Calculated properties

According to HSE06 hybrid DFT, YB<sub>6</sub>(110) surface (space group Pm-3m) (slab thickness = 11.5 Å) has a density of states within about 0.2 eV of the Fermi level of 0.126 states/eV per atom.
According to r2SCAN meta-GGA, Ba<sub>2</sub>SrCa(110) surface (space group F-43m) (slab thickness = 13.3 Å) (remark: doubtful) has a density of states within about 0.2 eV of the Fermi level of 1.433 states/eV per atom.
According to r2SCAN meta-GGA, NbIr<sub>3</sub>(0001) surface (space group P6<sub>3</sub>/mmc) (slab thickness = 8.9 Å) has a density of states within about 0.2 eV of the Fermi level of 0.696 states/eV per atom.
At the DFT-LDA level, TiAl (space group R-3m) shows a density of states within about 0.2 eV of the Fermi level of 1.134 states/eV per atom and a mean Fermi velocity of 3.085 10⁵ m/s.
At the r2SCAN+D3(BJ) level, an atomically thin sheet of NbMo<sub>2</sub>S<sub>5</sub>Se (space group Cm) (2-layer) shows a density of states within about 0.2 eV of the Fermi level of 0.319 states/eV per atom.
According to r2SCAN meta-GGA, Bi2InSbTe6 (space group Imm2) has a density of states within about 0.2 eV of the Fermi level of 0.528 states/eV per atom.
According to DFT-LDA, CeRuSn(001) surface (space group C2/m) (slab thickness = 19.2 Å) (remark: doubtful: the average over energy may be far from the value at the Fermi level itself, and can even change the other way) has a density of states within about 0.2 eV of the Fermi level of 1.197 states/eV per atom.
At the vdW-DF-cx level, Mg<sub>3</sub>PtPd<sub>2</sub> (space group P4/mmm) shows a density of states within about 0.2 eV of the Fermi level of 0.269 states/eV per atom.
At the r2SCAN meta-GGA level, CsNaSb(100) surface (space group I4/mmm) (slab thickness = 5.5 Å) shows a density of states within about 0.2 eV of the Fermi level of 0.472 states/eV per atom.
At the HISS level, Mg<sub>3</sub>Pt<sub>7</sub> (space group C2/m) shows a density of states within about 0.2 eV of the Fermi level of 0.489 states/eV per atom.
According to DFT-LDA, omega-phase Ti(10-11) surface (slab thickness = 11.4 Å) has a density of states within about 0.2 eV of the Fermi level of 1.493 states/eV per atom.
At the HSE06 hybrid DFT level, Ti<sub>4</sub>MoIr<sub>5</sub>(110) surface (space group P4/mmm) (slab thickness = 8.1 Å) shows a density of states within about 0.2 eV of the Fermi level of 0.513 states/eV per atom.
At the DFT-LDA level, GdP (space group Fm-3m) shows a density of states within about 0.2 eV of the Fermi level of 0.125 states/eV per atom, a spin polarisation near the Fermi level of 14.44 % and a largest spin moment on one atom of 7.064 μB.
At the r2SCAN meta-GGA level, Zr<sub>4</sub>RuAlC<sub>2</sub> (space group P-6m2) shows a density of states within about 0.2 eV of the Fermi level of 0.597 states/eV per atom.
At the HLE17 level, a (110)-oriented slab of SnAu (~15 Å thick, outermost Sn replaced by Bi) shows a density of states within about 0.2 eV of the Fermi level of 0.389 states/eV per atom.
At the vdW-DF2 level, Au<sub>5</sub>Cu<sub>6</sub>Zn(001) surface (space group Immm) (slab thickness = 5.9 Å) (remark: doubtful) shows a density of states within about 0.2 eV of the Fermi level of 0.405 states/eV per atom.